cubic SrNiO3; TM (remark: doubtful); net magnetic moment: 0.20 μB/atom
Ta4CoSi [I422]; PET-OMat-S (machine-learned potential); volume: 15.9 Å³/atom
TaNbCu3Al3 [P4mm]; r2SCAN; formation energy: -0.07 eV/atom
Hf2Pt2Se7Te [P3m1], pressure: 8 GPa; r2SCAN+rVV10; lowest optical phonon at the zone centre (negative if imaginary): 32.02 cm⁻¹